{"compound": "amorphous oxide of Ga and Zn in the atomic ratio 5:1", "system": "Ga atom (with a share of the trapped electrons; neighbours O at 1.87, 1.89 and 1.95 Å; nearest metal Ga at 2.39 Å; 4.68 Å from the defect) at interstitial H (charge -1; as a hydroxyl; nearest metals Ga at 2.4 Å, Zn at 2.5 Å, Zn at 2.5 Å, Ga at 2.6 Å and Ga at 2.7 Å)", "method": "HSE06 ΔSCF on r2SCAN geometries", "remark": "not checked against measurements; a learned potential made the glass; metals trap two of the electrons; includes a lasting rearrangement of the glass; without the cell's charged background, about 0.2 eV higher per unit of positive charge", "core-level Ga 2p binding-energy shift (relative to its element's mean in the defect-free film) [eV]": -0.25}
{"compound": "amorphous oxide of In and Ga in the atomic ratio 1:2", "system": "Ga atom (with a share of the trapped electrons; neighbours O at 1.91, 1.98, 2.08 and 2.10 Å; nearest metal In at 2.75 Å; 1.63 Å from the defect) at an O vacancy holding one H (charge -1; as H on metal; the missing O was bonded to 1 In and 2 Ga; nearest metals Ga at 1.6 Å, In at 1.7 Å, Ga at 2.1 Å, Ga at 3.2 Å and Ga at 3.8 Å)", "method": "HSE06 ΔSCF on r2SCAN geometries", "remark": "not checked against measurements; a learned potential made the glass; metals trap two of the electrons, and in HSE06 such forms are almost never as stable as charge +1; without the cell's charged background, about 0.2 eV higher per unit of positive charge", "core-level Ga 2p binding-energy shift (relative to its element's mean in the defect-free film) [eV]": -0.29}